Relaxed structures from a DFT study of these cases:
- MoCl5 adsorbed on a full inhibitor layer of isopropanol (bound by iPrOH → C3H7O* + ½ H2; 5.0 per nm²) on bare TiN(100)
- the reaction MoCl5 → MoCl4* + Cl* at a full inhibitor layer of isopropanol (bound by iPrOH → C3H7O* + ½ H2; 5.0 per nm²) on bare TiN(100)
- the reaction [C3H7O]* + MoCl5 → Cl* + [C3H7O]MoCl4 at a full inhibitor layer of isopropanol (bound by iPrOH → C3H7O* + ½ H2; 5.0 per nm²) on bare TiN(100)
- MoCl5 adsorbed on a full inhibitor layer of isopropanol (bound by iPrOH → C3H7O* + ½ H2; 5.0 per nm²), less one molecule per cell, on bare TiN(100)
- the reaction [C3H7O]* + MoCl5 → Cl* + [C3H7O]MoCl4* at a full inhibitor layer of isopropanol (bound by iPrOH → C3H7O* + ½ H2; 5.0 per nm²), less one molecule per cell, on bare TiN(100)

They can include metastable forms and reference structures, such as a clean host or a free molecule. Learned potentials proposed many of the starting structures, and made any amorphous part.

A slab (C21ClH49N80O7Ti80), relaxed in r2SCAN+rVV10 with the first 80 atoms held:
238
Lattice="13.3585 0 0 0 13.3585 0 0 0 27.5" pbc="T T F"
N 0 0 6
N 6.679 0 6
Ti 4.676 0.668 6
Ti 11.355 0.668 6
N 2.672 1.336 6
N 9.351 1.336 6
Ti 0.668 2.004 6
Ti 7.347 2.004 6
N 5.343 2.672 6
N 12.023 2.672 6
Ti 3.34 3.34 6
Ti 10.019 3.34 6
N 1.336 4.008 6
N 8.015 4.008 6
Ti 6.011 4.676 6
Ti 12.691 4.676 6
N 4.008 5.343 6
N 10.687 5.343 6
Ti 2.004 6.011 6
Ti 8.683 6.011 6
N 0 6.679 6
N 6.679 6.679 6
Ti 4.676 7.347 6
Ti 11.355 7.347 6
N 2.672 8.015 6
N 9.351 8.015 6
Ti 0.668 8.683 6
Ti 7.347 8.683 6
N 5.343 9.351 6
N 12.023 9.351 6
Ti 3.34 10.019 6
Ti 10.019 10.019 6
N 1.336 10.687 6
N 8.015 10.687 6
Ti 6.011 11.355 6
Ti 12.691 11.355 6
N 4.008 12.023 6
N 10.687 12.023 6
Ti 2.004 12.691 6
Ti 8.683 12.691 6
Ti 0 0 8.112
Ti 6.679 0 8.112
N 4.676 0.668 8.112
N 11.355 0.668 8.112
Ti 2.672 1.336 8.112
Ti 9.351 1.336 8.112
N 0.668 2.004 8.112
N 7.347 2.004 8.112
Ti 5.343 2.672 8.112
Ti 12.023 2.672 8.112
N 3.34 3.34 8.112
N 10.019 3.34 8.112
Ti 1.336 4.008 8.112
Ti 8.015 4.008 8.112
N 6.011 4.676 8.112
N 12.691 4.676 8.112
Ti 4.008 5.343 8.112
Ti 10.687 5.343 8.112
N 2.004 6.011 8.112
N 8.683 6.011 8.112
Ti 0 6.679 8.112
Ti 6.679 6.679 8.112
N 4.676 7.347 8.112
N 11.355 7.347 8.112
Ti 2.672 8.015 8.112
Ti 9.351 8.015 8.112
N 0.668 8.683 8.112
N 7.347 8.683 8.112
Ti 5.343 9.351 8.112
Ti 12.023 9.351 8.112
N 3.34 10.019 8.112
N 10.019 10.019 8.112
Ti 1.336 10.687 8.112
Ti 8.015 10.687 8.112
N 6.011 11.355 8.112
N 12.691 11.355 8.112
Ti 4.008 12.023 8.112
Ti 10.687 12.023 8.112
N 2.004 12.691 8.112
N 8.683 12.691 8.112
N 0.003 0.001 10.242
N 6.677 0.001 10.24
Ti 4.681 0.689 10.238
Ti 11.321 0.678 10.211
N 2.673 1.336 10.232
Ti 0.686 2.043 10.213
Ti 7.345 1.999 10.239
N 12.025 2.674 10.23
Ti 3.344 3.33 10.234
Ti 10.021 3.348 10.232
N 8.016 4.009 10.24
Ti 6.016 4.685 10.227
Ti 12.687 4.682 10.232
N 4.007 5.342 10.235
Ti 1.999 6.006 10.233
Ti 8.69 6.014 10.23
N 0 6.679 10.241
Ti 11.355 7.341 10.237
Ti 4.674 7.351 10.226
N 9.352 8.017 10.233
Ti 7.334 8.644 10.214
Ti 0.665 8.679 10.232
N 5.344 9.353 10.234
Ti 3.33 9.992 10.217
Ti 10.048 10.011 10.219
N 1.336 10.688 10.236
N 8.012 10.688 10.25
Ti 12.68 11.325 10.206
Ti 5.975 11.373 10.234
N 10.685 12.024 10.226
Ti 2.046 12.686 10.226
Ti 8.69 12.723 10.218
N 9.345 1.347 10.27
N 5.348 2.677 10.267
N 1.339 4.013 10.266
N 10.688 5.345 10.267
N 6.679 6.675 10.262
N 2.667 8.007 10.259
N 12.026 9.343 10.268
N 4.007 12.022 10.273
Ti 6.673 -0.001 12.245
Ti 2.67 1.33 12.241
Ti 12.026 2.674 12.211
Ti 8.018 4.014 12.221
Ti 4.011 5.346 12.214
Ti 0.001 6.679 12.239
Ti 9.354 8.017 12.224
Ti 5.336 9.357 12.221
Ti 1.338 10.688 12.225
Ti 8.005 10.692 12.215
Ti 10.688 12.027 12.213
Ti 0.009 13.353 12.202
N 4.674 0.663 12.333
N 11.372 0.667 12.309
N 0.658 1.988 12.323
N 7.363 2.009 12.344
N 3.355 3.344 12.328
N 10.021 3.343 12.336
N 6.017 4.687 12.321
N 12.701 4.672 12.336
N 2.005 6 12.314
N 8.674 6.019 12.333
N 4.671 7.348 12.316
N 11.352 7.342 12.334
N 0.66 8.688 12.324
N 7.351 8.702 12.327
N 3.331 9.997 12.288
N 10.004 10.026 12.342
N 12.697 11.377 12.326
N 1.981 12.696 12.341
N 8.682 12.677 12.342
N 6.023 11.348 12.363
Ti 3.998 12.011 12.449
Ti 9.365 1.33 12.574
Ti 5.351 2.682 12.603
Ti 1.337 3.992 12.601
Ti 10.688 5.346 12.624
Ti 6.682 6.693 12.61
Ti 2.666 8.011 12.611
Ti 12.015 9.375 12.571
O 9.556 1.16 14.415
O 5.474 2.666 14.404
O 1.444 3.864 14.412
O 10.63 5.265 14.418
O 6.568 6.849 14.414
O 2.587 7.93 14.395
O 11.916 9.462 14.386
H 3.114 1.54 14.472
H 10.674 12.793 14.552
H 6.93 0.301 14.673
H 12.145 1.469 14.821
H 0.662 6.093 14.822
H 4.948 8.038 14.806
H 9.518 8.121 14.813
Cl 3.816 11.771 14.804
H 13.299 7.756 14.865
H 1.413 1.355 15.056
H 7.119 9.335 15.052
H 10.278 10.417 15.141
C 10.352 0.299 15.181
H 7.339 2.596 15.235
H 10.111 3.441 15.16
H 8.102 4.938 15.193
C 2.389 1.802 15.256
H 3.267 3.754 15.326
C 5.823 7.627 15.333
H 5.321 0.323 15.449
C 6.322 2.234 15.448
C 2.265 3.312 15.423
C 0.579 7.033 15.378
C 10.987 9.619 15.427
C 6.334 0.719 15.499
C 10.205 4.478 15.512
C 1.957 7.633 15.62
C 10.222 8.324 15.631
C 11.615 1.004 15.658
H 10.914 7.484 15.68
C 6.659 8.777 15.872
C 8.845 4.953 15.994
H 4.712 5.918 16.034
H 1.289 9.649 15.956
H 8.718 12.496 15.99
H 12.295 0.297 16.142
H 2.582 6.887 16.131
H 2.799 1.332 16.153
H 12.235 4.267 16.199
H 0.096 6.79 16.329
C 9.56 13.09 16.346
H 6.806 0.363 16.416
H 11.362 1.787 16.375
H 8.904 5.982 16.356
C 5.326 6.722 16.446
H 6.028 9.467 16.438
H 7.451 8.403 16.522
H 9.633 8.363 16.549
C 1.91 8.901 16.454
H 12.313 10.935 16.512
C 11.261 4.552 16.601
H 2.91 9.32 16.568
H 5.774 3.916 16.681
C 11.718 10.038 16.693
C 5.84 2.831 16.76
C 1.689 3.661 16.786
H 8.489 4.315 16.807
H 0.737 3.146 16.94
H 1.519 4.735 16.867
H 9.174 0.55 16.959
H 4.854 2.436 17.015
H 11.333 5.571 16.99
H 6.177 6.276 16.967
H 12.391 9.243 17.018
H 10.197 12.459 16.969
H 4.73 7.286 17.167
H 11.01 3.888 17.431
H 1.492 8.698 17.443
H 11.008 10.242 17.497
H 6.53 2.581 17.569
H 2.377 3.356 17.577

A molecule (C3Cl4H7MoO, net moment 1 μB), relaxed in r2SCAN+rVV10:
16
C3Cl4H7MoO
C 1.573 0.703 0.902
C 0.615 0.353 -0.223
C 0.383 1.509 -1.179
O -0.645 0.024 0.373
H 2.55 0.949 0.485
H 1.198 1.566 1.454
H 1.69 -0.133 1.59
H 0.988 -0.52 -0.774
H 1.324 1.781 -1.66
H -0.336 1.238 -1.951
H 0.004 2.373 -0.632
Mo -1.616 -1.59 0.33
Cl -1.632 -1.528 -1.917
Cl 0.036 -2.688 1.374
Cl -3.188 -0.532 1.535
Cl -2.944 -3.505 0.293
